Task: estimate the HISS result for Cd₃Be₂STe₄ (Cm) (+1.5% shear deformation between [010] and [100]).
Answer: calculated band gap 2.34 eV